Simulation summary

| formula | symmetry | system | functional | remark | result |
|---|---|---|---|---|---|
| InVSe2 | P-6m2 | (11-20) surface, 4.9 Å film | HISS | doubtful | calculated E_g^dir 0.837 eV |
| Cd3Hg2ZnTe6 | Pm | neutral missing Hg atom (v_Hg) (site 2 of 2), vs. pure elements, 24 atoms/cell | SCAN+rVV10 | doubtful: it includes the strain energy of another functional's geometry | ΔE_f 1.90 eV |
| MgGaAlSe3Te | P1 | neutral Ga-on-Al antisite defect (Ga_Al), 35-atom supercell | DFT-r2SCAN | - | mean radial shift ⟨Δr⟩ of the defect's first neighbours (negative if inward) 0.019 Å; largest displacement of a host atom 0.024 Å |
| strontium stannate | R-3c | Ag substitutional on Sr (Ag_Sr), 12.5% Ag substitution | DFT-r2SCAN | - | lattice parameter a 5.734 Å; cell parameter along the c axis 13.90 Å; average distance from the impurity site to the 3 nearest atoms 2.392 Å; ΔV/V (per-atom volumes) -0.567 % |
| Co3C2Se2O10 | C2/m | neutral missing Co atom (v_Co) (site 2 of 2), 34-atom supercell | DFT-PBEsol | doubtful: the moment doesn't fit the electron count, so bands are partly filled on this k-mesh | cell spin magnetic moment 9.5 Bohr magnetons; largest on-site spin moment 2.532 Bohr magnetons |
| Hf2ZrS4Se2 | P3m1 | neutral S self-interstitial (S_i), vs. pure elements, 36 atoms/cell | rVV10 | - | ΔE_f 1.14 eV |
| ZrP2S6 | P4_2/m | Sn substitutional on P (Sn_P), 1-in-8 replacement | DFT (LDA) | - | substitutional energy 1.81 eV |
| MgCe | Pm-3m | (110) facet, 16.0 Å slab | DFT-PBEsol | - | work function 2.82 eV |
| Hf4InGaN2 | P-6m2 | S substituting for N, 1 in 8 | DFT-r2SCAN | - | lattice parameter a 3.256 Å; cell parameter along the c axis 14.34 Å; average distance from the impurity site to the 6 nearest atoms 2.407 Å; ΔV/V (per-atom volumes) 2.477 % |
| KNa2PO3S | Cm | Cl substitutional on S (Cl_S), 1-in-4 replacement | DFT-r2SCAN | - | substitutional energy 0.80 eV |
| MoPt2Cu | P4/mmm | - | SOGGA | doubtful: it includes the strain energy of another functional's geometry | formation energy from the elements -0.30 eV/atom |
| Sc6Cu5Zn | Cmmm | Hf substitutional on Sc (Hf_Sc) (next to 7 Cu, 6 Sc and 1 Zn), 1-in-18 replacement | DFT-PBEsol | - | density of electronic states g(E) within roughly 0.4 eV on either side of the Fermi level 0.878 states/eV per atom |
| ordered LaPd2In0.5Al1.5 | C222 | neutral In-on-La antisite defect (In_La), 30-atom supercell | r2SCAN+SOC | - | density of electronic states g(E) within roughly 0.4 eV on either side of the Fermi level 0.550 states/eV per atom |
| Mn2Fe2Co3 | Imm2 | - | DFT-PBEsol | doubtful | density of electronic states g(E) within roughly 0.2 eV on either side of the Fermi level 1.415 states/eV per atom; spin polarisation of the electronic states near the Fermi level -20.22 %; arithmetic mean of the Voigt and Reuss shear moduli 142.2 GPa; Hill-averaged Young's modulus 350.5 GPa; largest on-site spin moment 1.581 Bohr magnetons; Poisson's ratio (Voigt–Reuss–Hill average) 0.232 |
| Ti4TaN4 | I4/m | neutral Ta vacancy, 36-atom cell | DFT (LDA) | - | density of electronic states g(E) within roughly 0.4 eV on either side of the Fermi level 0.406 states/eV per atom |
| Nb3Rh | Fm-3m | (110) surface, 6.8 Å film | PET-MAD-S 1.6 (machine-learned potential) | - | γ_surf 2.43 J/m2 |
| Cr3Si | Pm-3n | Cd substituting for Cr, 1 in 24 | r2SCAN+rVV10 | - | density of electronic states g(E) within roughly 0.4 eV on either side of the Fermi level 0.702 states/eV per atom |
| Ta3TiVC5 | I4mm | (110) facet, 4.4 Å slab | DFT-r2SCAN | - | average nearest-neighbour interatomic distance 2.106 Å; geometric slab thickness excluding atomic radii 2.265 Å; minimum interatomic distance 2.034 Å |
| KCoCl3 | P6_3/mmc | - | HSE06+SOC | - | total magnetic moment per atom 0.60 Bohr magnetons per atom |
| In7FeSe8 | Cm | two widely spaced dopants | BEEF-vdW | doubtful: the moment doesn't fit the electron count, so bands are partly filled on this k-mesh | cell spin magnetic moment 7.827 Bohr magnetons; largest on-site spin moment 3.220 Bohr magnetons |
| hexagonal perovskite rubidium cobalt trichloride | P6_3/mmc | (11-20) facet, 13.8 Å slab | DFT-HSE06 | - | average nearest-neighbour interatomic distance 2.620 Å; geometric slab thickness excluding atomic radii 13.74 Å; minimum interatomic distance 2.387 Å |
| Tl2ZnF4 | I4/mmm | - | GLLB-SC | - | electron effective mass m* 0.53 m₀ |
| MoIr2 | Cmcm | - | DFT-HSE06 | doubtful: it includes the strain energy of another functional's geometry | formation energy from the elements -0.36 eV/atom |
| ordered GaTe0.5Se0.5 | Pnma | - | rVV10 | without LO-TO splitting | top zone-centre optical mode 275 cm^-1 |
| inverse trirutile WV2O6 | - | Se substitutional on vanadium (Se_V), 1-in-8 replacement | DFT-PBEsol | doubtful: the cell isn't fully relaxed | density of electronic states g(E) within roughly 0.4 eV on either side of the Fermi level 0.463 states/eV per atom; spin polarisation of the electronic states near the Fermi level 46.35 %; cell spin magnetic moment 11.22 Bohr magnetons; largest on-site spin moment 1.368 Bohr magnetons |
| Pb7SeTe6 | I4/mmm | neutral Pb vacancy (site 3 of 4), 28-atom cell | SOGGA11-X | - | calculated width of the largest electronic gap close to E_F 2.248 eV; calculated occupied-unoccupied gap 2.248 eV |
| ZrTi3Au4In8 | I4/mmm | - | DFT-r2SCAN | - | crystal density 10.30 g/cc; average nearest-neighbour interatomic distance 2.967 Å; lattice parameter a 8.698 Å; cell parameter along the c axis 8.269 Å; average distance d_avg from Ti to the 12 nearest atoms 3.016 Å; average distance d_avg from Zr to the 12 nearest atoms 3.054 Å |
| Pd5Pt7Al4 | Amm2 | - | DFT-r2SCAN | - | reflectance R at λ = 589 nm 60.66 %; n at 589 nm 3.567; n at 193 nm 1.661; extinction coefficient at 193 nm 1.689 |
| La2GeI2 | - | sheet | vdW-DF3-opt1 | - | EA 4.63 eV |
| TaFe | Pm-3m | (110) facet, 10.7 Å slab | HISS | doubtful | work function 4.44 eV |
| Au2InSn3 | P-6m2 | Sb substituting for Sn (site 4 of 4), 1 in 18 | DFT-r2SCAN | - | lattice parameter a 4.383 Å; cell parameter along the c axis 18.03 Å; average distance from the impurity site to the 6 nearest atoms 2.917 Å; ΔV/V (per-atom volumes) 0.059 % |
| Mg4Au2Sn | R-3m | Pb substituting for Sn, 1 in 4 | r2SCAN+SOC | - | substitutional energy 0.12 eV |